First-principles data

self-trapped-hole peroxide state (q = +2) in low-density amorphous InGaZnO4 (ρ = 5.53 g/cm³), on atoms within a few Å of an O site at the top of the valence band, originally bonded to Ga at 1.83 Å, Zn at 1.90 Å, Zn at 1.91 Å by r²SCAN (remark: a learned potential made the glass; not checked against measurements, and a related check on crystals missed; one site in one model; the holes would rather be in the valence band) => transition level below conduction band (+2/0) 1.79 eV, transition level above valence band (+2/0) -0.27 eV